With ωB97X-D3(BJ), we obtain for the product complex of the gas-phase protolysis Sc(Me-amd)3 + CH3OH → Sc(Me-amd)2(CH3O) + HMe-amd (singlet; HMe-amd: N,N'-dimethylacetamidine, Me-amd: N,N'-dimethylacetamidinate) a r_Sc–N (bond cleaved in the reaction) of 2.27 Å, a Sc–N Mayer BO (bond cleaved in the reaction) of 0.37, a r_H–O (bond cleaved in the reaction) of 1.71 Å, a H–O Mayer BO (bond cleaved in the reaction) of 0.10, a r(Sc–O) for the bond made in the reaction of 1.98 Å and a Mayer bond order of the Sc–O bond formed in the reaction of 0.63.

Calculations on the intermediate of the Sc(OH)F(H2O)-NHSc(OH)2(H2O) + F⁻ reaction (Sc–N cleavage, aqueous, ScN cluster model) (3 further explicit waters, etchant at 1 mol/L, a path on which the metal first binds the new group; at this point: with the bond whole and a new group other than water on the metal) with B3LYP-D4/C-PCM yield a Sc–N distance to the leaving group of 2.266 Å.